mBJ gives rhombohedral Ga1 N4 Sc1 Y2 (space group R-3m) (under uniaxial strain of -1.5% in the [1-100] direction) (remark: doubtful) an electron effective mass of 0.44 mₑ.
r2SCAN meta-GGA predicts that Si2CGe (space group I-42d) (+2% biaxial strain in the (001) plane) has an electron effective mass of 0.27 mₑ.
DFT (PBEsol) gives monoclinic Cr3 K1 O8 (space group C2/m) (under uniaxial strain of +1% in the [001] direction) (remark: doubtful: the gap is so narrow that the bands may be inverted) an electron effective mass of 1.05 mₑ.
DFT (PBE) predicts that Ruddlesden–Popper K2La2Ti3O10 (+1.6% biaxial strain in (110), no Poisson relaxation) has an electron effective mass of 0.65 mₑ.
BLYP predicts that MgScGaO4 (space group R3m) has an electron effective mass of 0.44 mₑ.
mBJ predicts that tetragonal B2 S2 Te1 (space group I41md) (under 1.5 GPa) has an electron effective mass of 1.24 mₑ.
DFT (PBE) predicts that cubic Ge2 Mg1 O6 Te1 (space group Fm-3m) has an electron effective mass of 0.34 mₑ.
PBEsol+D3(BJ) gives monoclinic Al1 Ga5 N6 (space group Cm) (biaxial ε∥ = +3%, (100) plane) an electron effective mass of 0.16 mₑ.